Computed values

monoclinic HfO2 (space group P21/c), Mg dopant on a Hf site neighboring a Sc dopant on a Hf site (Mg_Hf–Sc_Hf), charge 0, spin 1/2, about C1 symmetry, nucleus: Mg with 7 O at 2.00 to 2.44 Å, part of the defect, 2.44 Å from the atom with the most spin by PBEsol on HSE06 geometries -> N↑ − N↓ in the atom's Voronoi cell 0.004 electrons
4H-SiC, S dopant on a C site (S_C), 4H polytype, charge +1, spin 1/2, on the hexagonal site of C, about Cs symmetry, nucleus: Si with 4 C at 1.88 to 1.90 Å, 2.72 Å from the atom with the most spin by PBEsol on HSE06 geometries -> N↑ − N↓ in the atom's Voronoi cell 0.049 electrons